Calculations on an O atom (bonded to 2 O) of intact adsorbed O3 on clean Co(0001) surface (coverage 1.19 per nm²) with r2SCAN+rVV10 (remark: at best metastable, as a reacted form is lower) yield a d(O–O) of 1.39 Å and a vertical offset Δz from the highest non-H atom of the pre-adsorption surface of 2.8 Å. Calculations on a surface O atom (bonded to O and 2 Hf; level with the adsorbate-free surface's top heavy atom; one of 2 alike) beside reacted F2 (split into 2 × F (on Hf)) on pristine monoclinic HfO2(001) (coverage 0.95 per nm²) with r2SCAN+rVV10 (remark: the surface is metastable, as it has a lower form; other products may be lower) yield a d(O–O) of 1.48 Å, a shortest O–Hf bond length of 2.09 Å and a length of the longest oxygen–hafnium bond of 2.25 Å. Calculations on an O atom (bonded to O, and to W of the surface) of intact adsorbed O2 on bare W(110) (coverage 0.88 per nm²) with r2SCAN+rVV10 (remark: at best metastable, as a reacted form is lower) yield a d(O–O) of 1.27 Å, an oxygen–tungsten bond distance to the surface of 1.82 Å and a vertical offset Δz from the highest non-H atom of the pre-adsorption surface of 2.1 Å. With r2SCAN+rVV10, we obtain for an O atom (in C4H12NO3Si; bonded to O and C; accepting an H bond from O) of the adsorbed product of the step O-SiH2(NEt2)* + O3 → O-SiH2(NEtCHMe-OOOH)* (earlier: SiH2(NEt2)2 binds at O-H and loses NEt2 as HNEt2) on α-cristobalite SiO2(101) with 4.9 single silanols per nm² (coverage 0.61 per nm²) (remark: the product may have lower forms) a d(O–O) of 1.45 Å, a bond distance R(O–C) of 1.49 Å, a hydrogen-bond distance to the H of the donor O–H group of 1.85 Å and a vertical offset Δz from the highest non-H atom of the pre-adsorption surface of 1.8 Å. Calculations on a surface O atom (bonded to O and 5 La; 3.5 Å below the adsorbate-free surface's top heavy atom) beside reacted XeF2 (split into Xe (with no bond to the surface) and 2 × F (on La)) on hydroxylated hexagonal La2O3(0001) surface at a coverage of 10.0 OH nm⁻² (coverage 0.83 per nm²) with r2SCAN+rVV10 (remark: one of several forms of this termination; the surface is metastable, as it has a lower form; other products may be lower) yield a d(O–O) of 1.46 Å, a shortest O–La bond length of 2.46 Å and a length of the longest oxygen–lanthanum bond of 2.87 Å.